First-principles data

| Formula | Symmetry | Case | Theory | Remark | Result | expt. |
|---|---|---|---|---|---|---|
| orthorhombic Al2Ga2N2PAs | Fmm2, no. 42 | - | WC | - | density of states within about 0.4 eV of the Fermi level 0.145 states/eV per atom; energy of mixing from Ga4N2PAs and Al4N2PAs in the I-42m structure -5.929 meV/atom | - |
| monoclinic lutetium tungsten oxide (LuWO4) | P2/c, no. 13 | +1.6% biaxial strain in the (010) plane | r2SCAN | - | density of states within about 0.4 eV of the Fermi level 0.418 states/eV per atom; energy relative to the unstrained cell 5.449 meV/atom; mean in-plane stress, positive in tension 4.573 GPa | - |
| tetragonal lanthanum carbide (LaC) | I4/mmm, no. 139 | - | optPBE-vdW | - | density of states within about 0.4 eV of the Fermi level 0.720 states/eV per atom | - |
| tetragonal nickel aluminum germanide (Ni2AlGe) | P4/mmm, no. 123 | - | r2SCAN+rVV10 | - | density of states within about 0.4 eV of the Fermi level 0.317 states/eV per atom | - |
| monoclinic scandium bismuth selenide (Sc3Bi2Se) | C2/m, no. 12 | - | PBEsol | - | density of states within about 0.4 eV of the Fermi level 0.445 states/eV per atom | - |
| trigonal MoSi5C6 | P3m1, no. 156 | - | WC | - | density of states within about 0.4 eV of the Fermi level 0.185 states/eV per atom | - |
| monoclinic magnesium tantalum niobium nitride (Mg3Ta2NbN6) | C2/m, no. 12 | - | HSE06 | - | density of states within about 0.4 eV of the Fermi level 0.247 states/eV per atom | - |
| monoclinic LaFeCo2 intermetallic | C2/m, no. 12 | - | HSE06 | - | density of states within about 0.4 eV of the Fermi level 0.552 states/eV per atom; spin polarisation near the Fermi level -29.15 %; largest spin moment on one atom 3.152 μB | - |
| orthorhombic BaPtSbGe2 | Fmm2, no. 42 | - | WC | - | density of states within about 0.4 eV of the Fermi level 0.282 states/eV per atom | - |
| orthorhombic lanthanum yttrium bismuth antimonide (La2Y2BiSb) | Imma, no. 74 | - | GAM | - | density of states within about 0.4 eV of the Fermi level 1.579 states/eV per atom; energy of mixing from LaYBi and LaYSb in the P4/nmm structure 1.517 meV/atom | - |
| TiSeTe | F-43m | - | LAK | - | density of states within about 0.4 eV of the Fermi level 0.398 states/eV per atom | - |
| Ti2WMoS2Se6 | Pmm2 | - | revTPSS | - | density of states within about 0.4 eV of the Fermi level 0.554 states/eV per atom | - |
| monoclinic BaYAg4 intermetallic | C2/m, no. 12 | - | HSE06 | - | density of states within about 0.4 eV of the Fermi level 0.527 states/eV per atom | - |
| tetragonal Ir2AgAuSn8 intermetallic | I4/mmm, no. 139 | +2.25% shear strain between [001] and [100] | HSE06 | - | density of states within about 0.4 eV of the Fermi level 0.358 states/eV per atom; energy relative to the unstrained cell 0.946 meV/atom; shear stress 0.572 GPa | - |
| tetragonal Zr4Nb4SiGe3 | I4mm, no. 107 | - | TM | - | density of states within about 0.4 eV of the Fermi level 0.501 states/eV per atom | - |
| tetragonal La4Ru4Si3Ge | I4mm, no. 107 | - | HSE06 | - | density of states within about 0.4 eV of the Fermi level 0.555 states/eV per atom | - |
| NiCd2Zn3O6 | R3 | - | r2SCAN | - | density of states within about 0.4 eV of the Fermi level 0.086 states/eV per atom; spin polarisation near the Fermi level -86.97 %; largest spin moment on one atom 1.613 μB | - |
| Zr4AgGa | I422 | - | SG4 | - | density of states within about 0.4 eV of the Fermi level 1.120 states/eV per atom | - |
| Hf2Zr3VN6 | P-62m | - | PBEsol | - | density of states within about 0.4 eV of the Fermi level 0.382 states/eV per atom; spin polarisation near the Fermi level 6.19 %; shear modulus (Hill average) 152.6 GPa; Young's modulus (Hill average) 384.3 GPa; elastic constant C11 505.1 GPa; elastic constant C12 156.6 GPa | - |
| tetragonal silver cadmium selenide (Ag2CdSe4) | I41/a, no. 88 | at 4 GPa | PBEsol | doubtful: the cell's symmetry or starting geometry may have kept it from a lower structure | density of states within about 0.4 eV of the Fermi level 0.375 states/eV per atom | - |
| body-centered cubic Au | - | - | r2SCAN | - | density of states within about 0.4 eV of the Fermi level 0.268 states/eV per atom; Drude plasma energy (mean over directions) 9.370 eV; resistivity times mean free path, ρλ (mean over directions) 8.344 10⁻¹⁶ Ω m² | Au (phase not stated): plasma energy = 9.03 eV (Drude parameter) |
| trigonal W2TiCuAl8 intermetallic | P312, no. 149 | - | LDA | - | density of states within about 0.4 eV of the Fermi level 0.556 states/eV per atom | - |
| TiMo3Si2C6 | P3m1 | +1.5% uniaxial strain along [0001] | HISS+SOC | - | density of states within about 0.4 eV of the Fermi level 0.278 states/eV per atom; energy relative to the unstrained cell 3.091 meV/atom; uniaxial stress, positive in tension 5.356 GPa | - |
| cubic Au4In7Sn intermetallic | P-43m, no. 215 | - | r2SCAN+SOC | doubtful | density of states within about 0.4 eV of the Fermi level 0.300 states/eV per atom | - |